Simulation summary

Within r²SCAN, Pb4SnS3Se2 (space group Imm2) is found to have an energy of formation of -0.62 eV per atom.